Simulation summary

Formula & Case & Method & Remark & C_Q(¹⁷O) [MHz] \\
\hline
underdense amorphous InGaZnO₄ of density 4.75 g/cm³ & O atom (bonded to 1 In, 1 Ga and 1 Zn; 3.90 Å from the defect) at an O vacancy holding one H (charge -1; as H on metal; the missing O was bonded to 2 In, 1 Ga and 1 Zn; nearest metals Ga at 1.7 Å, Zn at 2.6 Å, In at 2.6 Å, In at 3.0 Å and Zn at 3.4 Å) & LAK on r2SCAN geometries & such values missed their lab check; a learned potential made the glass; it may ionize in a larger cell; metals trap two of the electrons, and in HSE06 such forms are almost never as stable as charge +1; includes a lasting rearrangement of the glass; the sign means little, as η is near 1 & 3.54 \\